Simulation summary

Crystal	Space group	Functional	E_coh per atom [eV/atom]	observed
Al	Fm-3m	GGA-PBEsol	3.81	cohesive energy 3.36 eV per atom (sublimation energy)
Mg	P63/mmc	RPBE	1.33	Mg (hcp, P63/mmc): cohesive energy 1.53 eV per atom (0 K)
Ta	Im-3m	r2SCAN+rVV10	8.30	cohesive energy 185 kcal/mol, or 8.02 eV per atom (heat of atomization)
Pd	Fm-3m	GGA-PBEsol	4.44	cohesive energy 91 kcal/mol (fcc, heat of sublimation)